Computed values

Task: estimate the r2SCAN result for N5Sc4Ta in I4/m.
Answer: elastic shear modulus 185 GPa and Young modulus 442 GPa

Task: estimate the r2SCAN result for Cu3GdO7Sr2 in Pmmm.
Answer: elastic shear modulus 61 GPa and Young modulus 159 GPa

Q: What does r2SCAN+rVV10 give for As4BeCdGe2 in I-4?
A: The elastic shear modulus is 42 GPa and the Young modulus is 104 GPa.

Q: What does r2SCAN+rVV10 give for H2O2Sr in Pnma?
A: The elastic shear modulus is 24 GPa and the Young modulus is 62 GPa.

Q: What does r2SCAN+rVV10 give for PSr in P-62m?
A: The elastic shear modulus is 30 GPa and the Young modulus is 75 GPa.

Task: estimate the r2SCAN+rVV10 result for Sn3Se4 in R-3m.
Answer: elastic shear modulus 14 GPa and Young modulus 37 GPa

Q: What does r2SCAN+rVV10 give for CdZnSeS in R3m?
A: The elastic shear modulus is 21 GPa and the Young modulus is 58 GPa.

Q: What does r2SCAN give for Ga3AlN4 in Pmn21?
A: The elastic shear modulus is 118 GPa and the Young modulus is 297 GPa.

Task: estimate the r2SCAN+U result for Ca4Ti3O10 in Pbca.
Answer: elastic shear modulus 90 GPa and Young modulus 228 GPa

Task: estimate the r2SCAN result for Be4NiZn in F-43m.
Answer: elastic shear modulus 143 GPa and Young modulus 324 GPa

Q: What does r2SCAN give for NaBaAs in P-62m?
A: The elastic shear modulus is 23 GPa and the Young modulus is 55 GPa.

Task: estimate the r2SCAN result for CrCsO7V2 in P2/c.
Answer: elastic shear modulus 42 GPa and Young modulus 104 GPa

Q: What does r2SCAN+rVV10 give for SrAu2SnS4 in I222?
A: The elastic shear modulus is 9 GPa and the Young modulus is 24 GPa.

Q: What does r2SCAN+rVV10 give for Rb2Te2 in Pbam?
A: The elastic shear modulus is 11 GPa and the Young modulus is 27 GPa.

Q: What does r2SCAN give for Na5Ni9O16 in P2/m?
A: The elastic shear modulus is 75 GPa and the Young modulus is 190 GPa.

Task: estimate the r2SCAN result for Fe4Ni15Si in P4/mmm.
Answer: elastic shear modulus 107 GPa and Young modulus 275 GPa

Q: What does r2SCAN give for La2MgTiO6 in P21/c?
A: The elastic shear modulus is 91 GPa and the Young modulus is 229 GPa.

Q: What does r2SCAN give for La2Ru in Pnma?
A: The elastic shear modulus is 18 GPa and the Young modulus is 47 GPa.

Task: estimate the r2SCAN result for Ba3Ga3NbSi2O14 in P321.
Answer: elastic shear modulus 48 GPa and Young modulus 124 GPa

Q: What does r2SCAN give for eta-carbide CMn3W3?
A: The elastic shear modulus is 143 GPa and the Young modulus is 349 GPa.

Q: What does PBEsol give for Ag2Au3 in P4/m?
A: The elastic shear modulus is 34 GPa and the Young modulus is 96 GPa.

Q: What does r2SCAN give for B4Mo2Ti3W in Amm2?
A: The elastic shear modulus is 189 GPa and the Young modulus is 455 GPa.

Q: What does r2SCAN give for Ga2GeO5 in Cmcm?
A: The elastic shear modulus is 81 GPa and the Young modulus is 215 GPa.

Q: What does r2SCAN+U give for MnNiO6Sc2 in R3?
A: The elastic shear modulus is 85 GPa and the Young modulus is 221 GPa.

Q: What does r2SCAN give for GaMn5 in Cmmm?
A: The elastic shear modulus is 54 GPa and the Young modulus is 134 GPa.

Task: estimate the r2SCAN+rVV10 result for lizardite (H4Mg3O9Si2) in P31m.
Answer: elastic shear modulus 36 GPa and Young modulus 93 GPa
Experimentally, H4Mg3O9Si2 (chrysotile) has a Young's modulus of 162 GPa (natural asbestos fibre).

Q: What does r2SCAN+U give for α-V2O5 in Pmmn?
A: The elastic shear modulus is 35 GPa and the Young modulus is 88 GPa.

Task: estimate the r2SCAN+rVV10 result for TlSe-type InGaTe2 in I4/mcm.
Answer: elastic shear modulus 17 GPa and Young modulus 41 GPa

Q: What does r2SCAN+rVV10 give for LiC3H2N7·H2O in P-1?
A: The elastic shear modulus is 11 GPa and the Young modulus is 29 GPa.

Task: estimate the r2SCAN result for stannite Cu2CdSiTe4 in I-42m.
Answer: elastic shear modulus 24 GPa and Young modulus 62 GPa

Task: estimate the r2SCAN+rVV10 result for anti-K2NiF4-type Ba4OSb2.
Answer: elastic shear modulus 23 GPa and Young modulus 58 GPa

Q: What does r2SCAN give for C2TaZr in R-3m?
A: The elastic shear modulus is 209 GPa and the Young modulus is 503 GPa.